[r2SCAN+rVV10] AlCd32Se8S24 (Cm), non-spin-polarized: E_f = -0.7 eV atom⁻¹